Simulation summary

According to DFT (r2SCAN), Ca2RhCu3Ge4 (No. 115) has a dip position in the reflection spectrum of 430 nm and a reflectivity at the bottom of the spectral dip of 38 %. According to DFT (r2SCAN), Th2CuSi3 (No. 187) has a dip position in the reflection spectrum of 500 nm and a reflectivity at the bottom of the spectral dip of 53 %. According to DFT (r2SCAN), Sc2In (No. 194) has a dip position in the reflection spectrum of 480 nm and a reflectivity at the bottom of the spectral dip of 40 %. At the r2SCAN+rVV10 level, Y2ZnBi4 (P-4m2) shows a dip position in the reflection spectrum of 580 nm and a reflectivity at the bottom of the spectral dip of 48 %. At the DFT (r2SCAN) level, YZnAl (No. 187) shows a dip position in the reflection spectrum of 480 nm and a reflectivity at the bottom of the spectral dip of 34 %. According to DFT (r2SCAN), Ba2Pd (No. 58) has a dip position in the reflection spectrum of 440 nm and a reflectivity at the bottom of the spectral dip of 27 %. At the DFT (r2SCAN) level, Ho2CdGe2 (P4/mbm) shows a dip position in the reflection spectrum of 690 nm and a reflectivity at the bottom of the spectral dip of 44 %. At the DFT (r2SCAN) level, Sc2BiO (No. 129) shows a dip position in the reflection spectrum of 660 nm and a reflectivity at the bottom of the spectral dip of 36 %. According to DFT (r2SCAN), Mg3Pd (No. 185) has a dip position in the reflection spectrum of 400 nm and a reflectivity at the bottom of the spectral dip of 56 %. At the DFT (r2SCAN) level, CaIr4Zn8 (No. 139) shows a dip position in the reflection spectrum of 400 nm and a reflectivity at the bottom of the spectral dip of 34 %. According to DFT (r2SCAN), SrAg2In2 (No. 139) has a dip position in the reflection spectrum of 570 nm and a reflectivity at the bottom of the spectral dip of 63 %. According to DFT (r2SCAN), Mg7Zr (P-6m2) has a dip position in the reflection spectrum of 510 nm and a reflectivity at the bottom of the spectral dip of 63 %. According to DFT (r2SCAN), SmPdTl (No. 189) has a dip position in the reflection spectrum of 460 nm and a reflectivity at the bottom of the spectral dip of 46 %. According to DFT (r2SCAN), La2Ir4InSb3 (No. 115) has a dip position in the reflection spectrum of 630 nm and a reflectivity at the bottom of the spectral dip of 43 %. According to DFT (r2SCAN), CoPd2Al3 (P4/mmm) has a dip position in the reflection spectrum of 480 nm and a reflectivity at the bottom of the spectral dip of 26 %. According to DFT (r2SCAN), HfIrAl (No. 63) has a dip position in the reflection spectrum of 420 nm and a reflectivity at the bottom of the spectral dip of 39 %. According to DFT (r2SCAN), VRu4Ga3 (I4/mmm) has a dip position in the reflection spectrum of 690 nm and a reflectivity at the bottom of the spectral dip of 52 %. According to DFT (r2SCAN), TiAgB (No. 164) has a dip position in the reflection spectrum of 460 nm and a reflectivity at the bottom of the spectral dip of 36 %. According to DFT (r2SCAN), CaLaGaGe (No. 38) has a dip position in the reflection spectrum of 600 nm and a reflectivity at the bottom of the spectral dip of 41 %. According to r2SCAN+rVV10, PtV2S6 (No. 12) has a dip position in the reflection spectrum of 540 nm and a reflectivity at the bottom of the spectral dip of 37 %. According to DFT (r2SCAN), ScZrCoCu (F-43m) has a dip position in the reflection spectrum of 430 nm and a reflectivity at the bottom of the spectral dip of 37 %. At the DFT (r2SCAN) level, Sc3HfNi2 (No. 26) shows a dip position in the reflection spectrum of 440 nm and a reflectivity at the bottom of the spectral dip of 44 %. According to DFT (r2SCAN), SrNi2Sn (No. 166) has a dip position in the reflection spectrum of 620 nm and a reflectivity at the bottom of the spectral dip of 41 %. At the DFT (r2SCAN) level, epsilon-NbN shows a dip position in the reflection spectrum of 440 nm and a reflectivity at the bottom of the spectral dip of 42 %. According to DFT (r2SCAN), Sc3CoGa5 (No. 189) has a dip position in the reflection spectrum of 480 nm and a reflectivity at the bottom of the spectral dip of 48 %. At the DFT (r2SCAN) level, VCrMn2 (P4/mmm) shows a dip position in the reflection spectrum of 420 nm and a reflectivity at the bottom of the spectral dip of 45 %. At the DFT (r2SCAN) level, CuZn (Pnma) shows a dip position in the reflection spectrum of 430 nm and a reflectivity at the bottom of the spectral dip of 33 %. According to DFT (r2SCAN), LaPd2Ag (No. 166) has a dip position in the reflection spectrum of 500 nm and a reflectivity at the bottom of the spectral dip of 42 %. At the DFT (r2SCAN) level, SrYPt2Zn2 (No. 164) shows a dip position in the reflection spectrum of 430 nm and a reflectivity at the bottom of the spectral dip of 43 %. According to DFT (r2SCAN), Ca4Pd2AgAu (R-3m) has a dip position in the reflection spectrum of 460 nm and a reflectivity at the bottom of the spectral dip of 47 %. At the DFT (r2SCAN) level, Sc3Ir7B2 (No. 65) shows a dip position in the reflection spectrum of 570 nm and a reflectivity at the bottom of the spectral dip of 50 %. According to DFT (r2SCAN), Ca2Ni3CuP4 (P-4m2) has a dip position in the reflection spectrum of 450 nm and a reflectivity at the bottom of the spectral dip of 26 %.